- Si migration along a Σ3 [1-10](111) symmetric tilt boundary of bcc-W: RPBE (remark: the same calculation in r2SCAN missed its lab check) migration barrier of the Si interstitial or interstitialcy (along [1-10]) 2.20 eV, migration barrier of the Si interstitial or interstitialcy (along [11-2]) 2.20 eV
- polar Pca2₁ phase of Hf0.5Zr0.5O2 with 12.5 cat.% Ho and compensating vacancies on 3.12% of O sites, stress-free, Hf14Zr14Ho4O62 SQS supercell, one configuration: r²SCAN+rVV10 density 8.236 g/cm³, effective polar phonon frequency 286 cm-1
- low-cristobalite SiO2(101) (single-silanol coverage: 4.9 nm⁻²), band of the torsion of OH bonded to Si (one mode per cell) at the reacting site after the step Hf-O-H* + AlMe3 → Hf-O-AlMe2* + CH4 (earlier: HfCl4 binds at O-H and loses Cl as HCl, then H2O replaces the grafted group's Cl with OH, releasing HCl (three times)), lateral cell size 1.6 nm²: r²SCAN+rVV10 (remark: such values missed their lab check in r2SCAN+rVV10; the product may have lower forms) harmonic wavenumber 860 cm-1
- In-Ga-Zn oxide (amorphous, 10:1:1 metal atomic ratio), In atom (bonded to 6 O; 3.72 Å from the defect) at an O vacancy with one H 2.6 Å away (charge -1; as H on metal; the missing O was bonded to 3 In; the metals nearest to the vacant site are In at 1.9 Å, In at 2.2 Å, In at 2.3 Å, In at 2.9 Å and Zn at 3.2 Å): DFT-r2SCAN (remark: not checked against measurements; a learned potential made the glass; it may ionize in a larger cell; metals trap two of the electrons, and in HSE06 such forms are almost never as stable as charge +1; without the cell's charged background, about 0.2 eV higher per unit of positive charge; with the core hole its sign may differ) initial-state In 1s binding-energy shift (relative to its element's mean in the defect-free film) -0.66 eV, initial-state In 1s binding-energy shift (relative to the same atom without the defect) -0.43 eV
- m-HfO2, Ti–vacancy defect pair (Ti_{Hf}–Vac_{O}), at the O site with 4 Hf neighbors (average distance 2.20 Å), spin moment 1 μB in the -1 charge state and 2 μB in the -2 charge state: HISS (remark: the host also self-traps holes; such values missed their lab check) vertical emission energy if radiative (hole capture at charge -2) 4.88 eV
- Bi at the Σ5 (001) twist boundary in body-centred cubic Mo, areal solute density 1/0.99 nm⁻²: DFT-r2SCAN (remark: this method missed its lab check) segregation energy from a substitutional site in bulk Mo (negative if bound) (most stable site) -1.29 eV
- alpha-GaN, In–Li defect pair (In_{Ga}–Li_{Ga}), charge 0, spin 1, about C1 symmetry, nucleus: N with 3 Ga at 1.94 to 1.95 Å and 1 Li at 2.24 Å, 3.55 Å from the atom with the most spin: DFT-HSE06 isotropic ¹⁴N hyperfine coupling a 13.4 MHz, axial ¹⁴N hyperfine coupling b (A∥ = a + 2b) 17.3 MHz, quadrupole coupling eQVzz/h of ¹⁴N 4.12 MHz, field-gradient asymmetry η 0.05, net spin on the atom (in its Voronoi cell) 0.743 electrons, net s spin on the atom (in its PAW sphere) 0.019 electrons
- the reaction Ni(EtCp)2* → Ni(cyclo[C(CHCH3)CHCHCHCH])(EtCp)* + H* on Ni/Si-terminated NiSi(111) precovered with 2.6 H per nm², 1.54 nm² cell: optB88-vdW//rev-vdW-DF2 (remark: the same calculation in rev-vdW-DF2 missed its lab check on clean surfaces' barriers; any barrier to entering the layer is left out) energy of the transition state relative to the gas-phase reactant -0.93 eV
- bare silicon (001) surface with a 2×1 reconstruction, band of the C-H stretch of CH bonded to three Si (one mode per cell) at the reacting site after the step AsH3(g) → AsH2* + H* (at the two atoms of one dimer (bare Si and bare C)), lateral cell size 2.4 nm²: r²SCAN+rVV10 (remark: the product may have lower forms) harmonic wavenumber 3005 cm-1, anharmonic wavenumber (Morse estimate) 2871 cm-1, harmonic wavenumber with D in place of H 2206 cm-1
- β-Si3N4(0001) with 6.0 NH2 and 6.0 NH per nm², reaction N-GaEt2* + NH3 + NH3 → N-GaEt(NH2)* + C2H6 + NH3 (co-reactant's ligand exchange; following N-H* + GaEt3 → N-GaEt2* + C2H6; the grafted Ga is bonded to one N and one NH2 of the surface), 1.50 nm² cell: HSE06-D3(BJ)//r²SCAN+rVV10 (remark: not checked against measurements; other bonds change too) reaction energy (from the separated reactants to the separated products) -0.38 eV, desorption energy of both gaseous products 0.46 eV
- clean hexagonal La2O3(0001), Si atom (in C3H9Si; bonded to 3 C, and to O of the surface) of reacted SiMe3Cl (split into C3H9Si (on O) and Cl (on La)), coverage 0.83 × 10¹⁴ cm⁻²: r²SCAN ΔSCF on r²SCAN+rVV10 geometries (remark: its lab check passed, but had no case like this; other products may be lower; a little less sure, as it converged slowly) core-level Si 2p3/2 binding energy (from the vacuum level of the adsorbate-free surface, calibrated to one measured line) 105.50 eV
- antipolar orthorhombic (Pbca) HfO2 with La on 12.5% of the cation sites and compensating vacancies on 3.12% of the O sites, with the dopants clustered on neighbouring sites, supercell of Hf28La4O62, σ_ij = 0 for all components: DFT (LDA) (remark: not checked against measurements; the polar phase is strongly distorted) energy relative to the polar Pca21 phase -15.0 meV per formula unit
- reaction Ir(EtCp)(chd)* → Ir(EtCp)* + chd* on Ir(111) precovered with 5.6 CO per nm², 1.61 nm² cell, chd: 1,3-cyclohexadiene: rev-vdW-DF2 (remark: this method missed its lab check on clean surfaces' barriers; the barrier may be too high, as the path starts above the reactants' lowest state; the clean surface's value is doubtful; DFT didn't follow the whole path) energy of the transition state less that on the clean surface, both relative to the gas 0.77 eV
- otherwise clean GaAs(110), reaction CH3* + H* → CH4(g) (recombinative desorption) at two bonded surface atoms (Ga-CH3 and P-H), 1.35 nm² cell: r²SCAN+rVV10 Bader charge of the reacting P atom at the transition state -0.74 e, Bader charge of the reacting Ga atom at the transition state 0.89 e, Bader charge of the reacting H atom at the transition state 0.05 e, Bader charge of the reacting C atom at the transition state -0.40 e
- amorphous InGaZnO4 with 6.9 OH per nm², band of the Si-O stretch of O bonded to Ga and Si (one mode per cell) at the reacting site after the step O-SiH2(NHtBu)* + H2O → O-SiH2(OH)* + tBuNH2 (earlier: SiH2(NHtBu)2 binds at O-H and loses NHtBu as tBuNH2), 1.2 nm² cell: DFT-PBEsol (remark: such values missed their lab check in r2SCAN+rVV10; one small patch, and a learned potential made the glass; the product may have lower forms) harmonic wavenumber 984 cm-1
- hydroxyl-terminated beta-Ga2O3 (010) surface carrying 5.8 OH/nm² at terminal sites and 5.8 OH/nm² at bridging sites, Sn atom (in C4H12N2Sn; bonded to 2 N, and to 4 O of the surface) of the adsorbed product of the step O-H* + O-Sn(NMe2)3* → (O)2Sn(NMe2)2* + HNMe2 (earlier: Sn(NMe2)4 binds at O-H and loses NMe2 as HNMe2), coverage 0.73 × 10¹⁴ cm⁻²: r²SCAN ΔSCF on r²SCAN+rVV10 geometries (remark: its lab check passed, but had no case like this; its calibration, in a metal, may not carry over; the product may have lower forms) core-level Sn 3d5/2 binding energy (from the vacuum level of the adsorbate-free surface, calibrated to one measured line) 491.13 eV
- polar orthorhombic (Pca21) ZrO2 with In on 6.25% of the cation sites and compensating vacancies on 1.56% of the O sites, clamped to the polar phase's (001) plane at +2% biaxial strain, in its own lowest orientation, one quasi-random Zr30In2O63 cell: r²SCAN+rVV10 volume per cation site 34.80 Å³, mean in-plane stress (positive if tensile) 5.8 GPa
- amorphous In-Zn-O with In:Zn = 2:1, In atom (bonded to 6 O; 3.82 Å from the defect) at an O vacancy (charge +2; the missing O was bonded to 3 In and 1 Zn; nearest metals In at 2.0 Å, Zn at 2.4 Å, In at 2.5 Å, In at 2.6 Å and Zn at 3.2 Å): DFT-r2SCAN (remark: such values missed their lab check, which had only other elements; a learned potential made the glass) quadrupole coupling C_Q of ¹¹⁵In -182 MHz, field-gradient asymmetry η 0.72
- polar orthorhombic (Pca21) ZrO2 with Al on 6.25% of the cation sites and Ta on 6.25% of the cation sites, (001) film at 0% biaxial strain, one quasi-random Zr28Al2Ta2O64 cell, uniform polarization reversal through the tetragonal structure: HSE06 on r²SCAN+rVV10 geometries calculated band gap (at the transition state) 5.47 eV
- AlRu in Pm-3m, substitutional Ga impurity at the Al site: optB86b-vdW on r²SCAN geometries (remark: not checked against measurements) solution energy (against bulk Ga and bulk Al) 0.69 eV
- reactant complex of the gas-phase abstraction Ni(dmap)2 + CH3 → Ni(CH3N(CH3)CH2C(CH3)O)(dmap) + CH4, doublet; dmap: 1-dimethylamino-2-propoxide: r²SCAN-D4//ωB97X-D3(BJ) (remark: not checked against measurements) enthalpy at 298 K relative to the separated reactants -69.2 kJ/mol
- amorphous In-Ga oxide (In:Ga = 1:5), O atom (bonded to 1 In and 2 Ga; 2.94 Å from the defect) at an O vacancy with one H 2.2 Å away (charge -1; as H on metal; the missing O was bonded to 3 Ga; the metals nearest to the vacant site are Ga at 1.5 Å, Ga at 1.6 Å, Ga at 2.2 Å, In at 3.2 Å and Ga at 3.4 Å): HSE06 on r²SCAN geometries (remark: such values missed their lab check; a learned potential made the glass; metals trap two of the electrons, and in HSE06 such forms are almost never as stable as charge +1; the sign means little, as η is near 1) quadrupole coupling C_Q of ¹⁷O 5.59 MHz
- ZnSe in F-43m, in shear on (111) along [11-2], other stresses relaxed: DFT-r2SCAN strain energy (at 42% shear strain) 178.7 meV/atom, strain energy (at 45.5% shear strain) 202.2 meV/atom, strain energy (at 49% shear strain) 226.2 meV/atom, strain energy (at 52.5% shear strain) 250.4 meV/atom, strain energy (at 56% shear strain) 274.3 meV/atom, strain energy (at 59.5% shear strain) 297.3 meV/atom
- tetragonal (P42/nmc) ZrO2 with Al on 12.5% of the cation sites and charge-compensating vacancies on 3.12% of the O sites, the dopants clustered on neighbouring sites, supercell of Zr28Al4O62, σ_ij = 0 for all components: DFT-HSE06 (remark: not checked against measurements; the tetragonal cell is distorted, and is tetragonal only on average) calculated band gap (counting any defect levels) 5.37 eV
- In-Ga-Zn oxide (amorphous, 2:3:1 metal atomic ratio), O atom (neighbours Ga at 1.83 Å (which has 4 O), In at 2.11 Å (6 O), In at 2.19 Å (6 O)), pristine, quenched model 3: LAK ΔSCF on r²SCAN geometries (remark: not checked against measurements; a learned potential made the glass) core-level O 1s binding-energy shift (relative to its element's mean in the defect-free film) -0.60 eV
- [V(H2PO4)(OH)(H2O)4]⁺ dissolved in water, octahedral, triplet, ligand bound by 1 phosphoryl O, protonated at phosphoryl O ×2; ligand, in any protonation state: phosphate: ωB97M-V/SMD//B3LYP-D4 with no outer waters intrinsic atomic orbital charge on V 1.46 e, intrinsic atomic orbital charge on the H2PO4 ligand -0.60 e, mean intrinsic atomic orbital charge per water ligand 0.15 e, intrinsic atomic orbital charge on the hydroxide ligand -0.45 e, intrinsic atomic orbital charge on the most positive H 0.445 e, spin population on V 1.99
- Si40O40N18C10H14 model of amorphous SiOCN with 11 at.% hydrogen, reaction Si-N + CH3OH → Si-OCH3 + H-N of one molecule with one Si-N bond, one 1.72 Å Si-N bond singled out for a low TS, attacked Si center bearing 1 O and 3 N, outgoing N attached to 1 H and 2 Si with its other bonds 116° and 116° from the one that breaks: PBE0-D3(BJ) on r²SCAN+rVV10 geometries (remark: the same calculation in r2SCAN+rVV10 missed its lab check on reaction energies; the glass is a bond-switching model; the attacked bond doesn't fully break) reaction energy (from the free gas and the empty glass, negative if favourable) -0.65 eV
- amorphous In2O3 (in cells of 150 atoms): DFT-r2SCAN (remark: a learned potential made the glass) mean Bader charge of In 1.93 e, mean Bader charge of O -1.29 e
- Si0.5Ge0.5(100), with OH on each dimer's Si and H on its Ge, on alternate sides of the row, band of the O-H stretch of weakly hydrogen-bonded OH bonded to Si (2 modes per cell) at the reacting site after the step O-H* + HfCl4 → O-HfCl3* + HCl, 1.2 nm² cell: DFT-PBEsol (remark: one random arrangement of the alloy; the product may have lower forms) mean length of the stretching bonds 0.976 Å
- wurtzite ZnO in P63mc, S on O's site, charge +1, spin 1/2, about C1 symmetry, nucleus: O with 4 Zn at 1.94 to 2.00 Å, 3.27 Å from the atom with the most spin, mean of 2 alike: DFT-HSE06 (remark: this charge is never the stable one; not fully relaxed; probably depends on the cell's size; sensitive to the k-mesh) net p spin on the atom (in its PAW sphere) 0.075 electrons
- bare Al(111), ordered monolayer of C6H6O (R-OH → RO* + ½ H2, R = phenyl), 4.15 molecules per nm², 2 per cell: BEEF-vdW on rev-vdW-DF2 geometries (remark: this kind of calculation missed its lab check; such changes were mostly too negative; a thicker slab binds a little more weakly) change in work function on coating -0.16 eV
- surface reaction cyclo[CH2CH2CH2CH2CH2CH2](ads) → cyclo[CH2CH2CH2CH2CH2CH](ads) + H(ads) on Rh(100): harmonic transition-state theory on rev-vdW-DF2 (remark: this method missed its lab check on barriers) log10 of the forward rate constant in s⁻¹ (200 °C) 8.8, log10 of the forward rate constant in s⁻¹ (300 °C) 9.4, log10 of the forward rate constant in s⁻¹ (400 °C) 9.9, log10 of the backward rate constant in s⁻¹ (300 °C, per site at unit coverages) 8.1, log10 of the reaction probability per collision from the gas (300 °C) -0.1